First-principles data

optB88-vdW//rev-vdW-DF2 gives the reaction MoF* + H* → Mo* + HF* on Mo(321) (remark: the same calculation in rev-vdW-DF2 missed its lab check) an activation barrier with respect to the separately adsorbed reactants of 2.28 eV.